| crystal | symmetry | system | functional | remark | result | experiment |
|---|---|---|---|---|---|---|
| hexagonal ordered ZrScIn0.5Ga0.5 | P-6m2, No. 187 | - | LDA | doubtful | density of states within about 0.4 eV of the Fermi energy 1.320 states/eV per atom | - |
| spinel CdIn2O4 | Fd-3m | neutral In vacancy, 28-atom cell | GGA-PBEsol | - | net spin magnetisation per cell 3 Bohr magnetons; largest on-site spin moment 0.276 Bohr magnetons | - |
| tetragonal AgSbSe2 | P4/mmm, No. 123 | - | r²SCAN | - | atomic volume 23.5 Å3/atom | - |
| monoclinic NiAgAl2 (010) | C2/m, No. 12 | 4.3 Å film | PET-OMat-S (machine-learned potential) | - | γ_surf 1.27 J/m2 | - |
| trigonal Cd2HgS2Se (11-20) | P3m1, No. 156 | 4.3 Å film | PET-OMat-S (machine-learned potential) | - | γ_surf 0.20 J/m2 | - |
| zinc blende SiC (110) | - | 12.4 Å film, hydrogen-capped | LDA | - | calculated minimum direct band gap 1.775 eV | bulk SiC (3C, F-43m): smallest direct gap = 6.0 eV (298 K) |
| tetragonal ordered Zn0.5Cd0.5Te | P-4m2, No. 115 | Bi incorporated on the Zn sublattice, 1 in 8 | PET-OMAD-S (machine-learned potential) | - | ΔE_sub 1.42 eV | - |
| monoclinic ZnSnPAs | Cc, No. 9 | - | GGA-PBE | without LO-TO splitting | maximum zone-center phonon frequency (no LO-TO splitting) 318 1/cm | - |
| rhombohedral ZrTa4C5 | R-3m, No. 166 | neutral C monovacancy (site 2 of 3), 40-atom cell | r²SCAN | - | density of states within about 0.4 eV of the Fermi energy 0.304 states/eV per atom | - |
| monoclinic ordered Ge0.125Si0.875 | Pm, No. 6 | As incorporated on the Si sublattice (site 1 of 7), 1 in 28 | r²SCAN | - | ΔE_sub 0.53 eV | - |
| LaPtIn | P-62m | (10-10) surface, 6.7 Å film | GGA-PBE | - | γ_surf 1.03 J/m2 | - |
| cubic PtSiS (001) | P213, No. 198 | 5.8 Å film | vdW-DF-cx | - | ionization potential (IP) 5.67 eV | - |
| orthorhombic ordered Al0.5Ga0.5Sb | Pmn21, No. 31 | - | PBEsol+D3(BJ) | doubtful: it includes the strain energy of another functional's geometry | heat of formation -0.02 eV atom⁻¹ | - |
| hexagonal TaNbVC3 | P-6, No. 174 | - | GGA-PBE | - | density of states within about 0.4 eV of the Fermi energy 0.504 states/eV per atom | - |
| monoclinic ordered PdTe0.5S1.5 | P21, No. 4 | - | GGA-PBE | - | density of states within about 0.4 eV of the Fermi energy 0.596 states/eV per atom | - |
| MnFe | Pm-3m | (110) surface, 3.9 Å film | GGA-PBEsol | doubtful | γ_surf 2.72 J/m2 | - |